VAl (space group Cmmm) was studied in r²SCAN, where its elastic constant (C44) equals 57.5 GPa, its elastic constant (C55) equals 164 GPa and its elastic constant (C66) equals 127 GPa.
Within r²SCAN, Y2FePdC (space group P4/mmm) is found to have an elastic constant (C11) of 206 GPa, an elastic constant (C12) of 57.6 GPa, an elastic constant (C13) of 39.6 GPa, an elastic constant (C33) of 284 GPa, an elastic constant (C44) of 33.6 GPa and an elastic constant (C66) of 45.2 GPa.
Within r2SCAN+rVV10, C18H10Cl8CuF4N2S2 (space group P-1) is found to have an elastic constant (C24) of 2.2 GPa, an elastic constant (C25) of -2.4 GPa, an elastic constant (C26) of -2.2 GPa, an elastic constant (C34) of 4.3 GPa, an elastic constant (C35) of 2.6 GPa and an elastic constant (C36) of 2.4 GPa.
Within r2SCAN+rVV10, Ta2Te3S (space group P-1) is found to have an elastic constant (C24) of -0.5 GPa, an elastic constant (C25) of 1.8 GPa, an elastic constant (C26) of -4.6 GPa, an elastic constant (C34) of -0.2 GPa, an elastic constant (C35) of 0.1 GPa and an elastic constant (C36) of 0.3 GPa.
Within r²SCAN, GdGa (space group Cmcm) is found to have an elastic constant (C44) of 41.7 GPa, an elastic constant (C55) of 68.4 GPa and an elastic constant (C66) of 38.0 GPa.
Within r²SCAN, Ba2Pd2Sn (space group C2/c) is found to have an elastic constant (C11) of 66.7 GPa, an elastic constant (C12) of 33.8 GPa, an elastic constant (C13) of 38.0 GPa, an elastic constant (C22) of 73.5 GPa, an elastic constant (C23) of 37.7 GPa and an elastic constant (C33) of 73.5 GPa.
Within r²SCAN, Y6ScIn5 (space group Immm) is found to have an elastic constant (C44) of 47.9 GPa, an elastic constant (C55) of 14.5 GPa and an elastic constant (C66) of 51.1 GPa.
Within r²SCAN, BaSc2F8 (space group C2) is found to have an elastic constant (C11) of 81.7 GPa, an elastic constant (C12) of 36.1 GPa, an elastic constant (C13) of 26.8 GPa, an elastic constant (C22) of 74.5 GPa, an elastic constant (C23) of 35.3 GPa and an elastic constant (C33) of 84.8 GPa.
Within r2SCAN+rVV10, Ba2GeSe4 (space group P2_1/m) is found to have an elastic constant (C11) of 51.0 GPa, an elastic constant (C12) of 15.2 GPa, an elastic constant (C13) of 26.0 GPa, an elastic constant (C22) of 62.8 GPa, an elastic constant (C23) of 17.4 GPa and an elastic constant (C33) of 59.6 GPa.
C8H8CoN4O2S2 (space group P2_1/c) was studied in r2SCAN+rVV10, where its elastic constant (C11) equals 68.3 GPa, its elastic constant (C12) equals 11.0 GPa, its elastic constant (C13) equals 24.5 GPa, its elastic constant (C22) equals 27.8 GPa, its elastic constant (C23) equals 6.7 GPa and its elastic constant (C33) equals 36.2 GPa.
Within r²SCAN, Eu3Ga2 (space group C2/c) is found to have an elastic constant (C11) of 56.3 GPa, an elastic constant (C12) of 21.8 GPa, an elastic constant (C13) of 22.4 GPa, an elastic constant (C22) of 48.9 GPa, an elastic constant (C23) of 22.9 GPa and an elastic constant (C33) of 64.5 GPa.
Within r2SCAN+U, Co2(PO4)Cl (space group C2/c) is found to have an elastic constant (C46) of 4.1 GPa.
BaPr2ZnS5 (space group I4/mcm) was studied in r²SCAN, where its elastic constant (C11) equals 106 GPa, its elastic constant (C12) equals 47.2 GPa, its elastic constant (C13) equals 41.0 GPa, its elastic constant (C33) equals 121 GPa, its elastic constant (C44) equals 36.9 GPa and its elastic constant (C66) equals 41.1 GPa.
Within r2SCAN+rVV10, CuGa2AsTe2 (space group I-4m2) is found to have an elastic constant (C11) of 113 GPa, an elastic constant (C12) of 27.0 GPa, an elastic constant (C13) of 48.3 GPa, an elastic constant (C33) of 92.8 GPa, an elastic constant (C44) of 42.6 GPa and an elastic constant (C66) of 22.0 GPa.
Within r²SCAN, Al2TiO5 (space group Cmc21) is found to have an elastic constant (C44) of 85.7 GPa, an elastic constant (C55) of 138 GPa and an elastic constant (C66) of 77.6 GPa.
Within r²SCAN, La3Pt2Cu2Si4 (space group Immm) is found to have an elastic constant (C44) of 62.9 GPa, an elastic constant (C55) of 60.4 GPa and an elastic constant (C66) of 33.7 GPa.
Cr2TiSe4 (space group Cm) was studied in r²SCAN, where its elastic constant (C46) equals 0.3 GPa.
Within r2SCAN+rVV10, Rb2SeCl6 (space group Fm-3m) is found to have an elastic constant (C11) of 29.1 GPa, an elastic constant (C12) of 13.9 GPa and an elastic constant (C44) of 13.5 GPa.
Ba3In2Al2 (space group C2/m) was studied in r²SCAN, where its elastic constant (C11) equals 54.6 GPa, its elastic constant (C12) equals 15.6 GPa, its elastic constant (C13) equals 16.2 GPa, its elastic constant (C22) equals 49.4 GPa, its elastic constant (C23) equals 13.9 GPa and its elastic constant (C33) equals 56.8 GPa.
Within r2SCAN+rVV10, Ba2O (space group P4/nmm) is found to have an elastic constant (C11) of 34.3 GPa, an elastic constant (C12) of 30.9 GPa, an elastic constant (C13) of 10.9 GPa, an elastic constant (C33) of 20.0 GPa, an elastic constant (C44) of 8.7 GPa and an elastic constant (C66) of 15.1 GPa.
MgNi2As2 (space group C2/m) was studied in r²SCAN, where its elastic constant (C46) equals -7.6 GPa.
ordered Y4Sn2.5Ge0.5 (space group I-4) was studied in r²SCAN, where its elastic constant (C11) equals 138 GPa, its elastic constant (C12) equals 29.6 GPa, its elastic constant (C13) equals 29.0 GPa, its elastic constant (C33) equals 130 GPa, its elastic constant (C44) equals 30.1 GPa and its elastic constant (C66) equals 34.7 GPa.
Sc2AuGa (space group P4/mmm) was studied in r²SCAN, where its elastic constant (C11) equals 131 GPa, its elastic constant (C12) equals 71.1 GPa, its elastic constant (C13) equals 87.3 GPa, its elastic constant (C33) equals 125 GPa, its elastic constant (C44) equals 59.0 GPa and its elastic constant (C66) equals 56.5 GPa.
Within r²SCAN, CuScSn2S5 (space group Cmc2_1) is found to have an elastic constant (C11) of 129 GPa, an elastic constant (C12) of 27.5 GPa, an elastic constant (C13) of 34.5 GPa, an elastic constant (C22) of 81.4 GPa, an elastic constant (C23) of 31.0 GPa and an elastic constant (C33) of 77.5 GPa.
Within r²SCAN, SrCuO2 (space group Cmcm) is found to have an elastic constant (C44) of 82.0 GPa, an elastic constant (C55) of 36.2 GPa and an elastic constant (C66) of 22.0 GPa.
FeMoO4F (space group C2/c) was studied in r2SCAN+U, where its elastic constant (C44) equals 25.7 GPa, its elastic constant (C55) equals 56.8 GPa, its elastic constant (C66) equals 34.0 GPa, its elastic constant (C15) equals 29.2 GPa, its elastic constant (C25) equals -2.8 GPa and its elastic constant (C35) equals -15.8 GPa.
huntite-type erbium iron borate (space group R32) was studied in r2SCAN+U, where its elastic constant (C11) equals 350 GPa, its elastic constant (C12) equals 185 GPa, its elastic constant (C13) equals 110 GPa, its elastic constant (C33) equals 225 GPa, its elastic constant (C44) equals 50.0 GPa and its elastic constant (C14) equals 28.9 GPa.
Within r²SCAN, gallium tantalate (GaTaO4) (space group C2/m) is found to have an elastic constant (C11) of 259 GPa, an elastic constant (C12) of 145 GPa, an elastic constant (C13) of 135 GPa, an elastic constant (C22) of 294 GPa, an elastic constant (C23) of 139 GPa and an elastic constant (C33) of 307 GPa.
LaAg3Se3 (space group R-3) was studied in r2SCAN+rVV10, where its elastic constant (C11) equals 74.5 GPa, its elastic constant (C12) equals 34.2 GPa, its elastic constant (C13) equals 32.9 GPa, its elastic constant (C33) equals 83.6 GPa, its elastic constant (C44) equals 18.9 GPa and its elastic constant (C14) equals 1.1 GPa.
Within r²SCAN, Gd3ONSe2 (space group C2/m) is found to have an elastic constant (C11) of 142 GPa, an elastic constant (C12) of 44.1 GPa, an elastic constant (C13) of 38.6 GPa, an elastic constant (C22) of 158 GPa, an elastic constant (C23) of 59.5 GPa and an elastic constant (C33) of 133 GPa.
Within r²SCAN, Sr2Co2Ge2N (space group C2/m) is found to have an elastic constant (C44) of 38.9 GPa, an elastic constant (C55) of 42.8 GPa, an elastic constant (C66) of 55.9 GPa, an elastic constant (C15) of -16.6 GPa, an elastic constant (C25) of 2.9 GPa and an elastic constant (C35) of 4.2 GPa.
Within r2SCAN+rVV10, YAgMgTe3 (space group P2_1/m) is found to have an elastic constant (C46) of 0.3 GPa.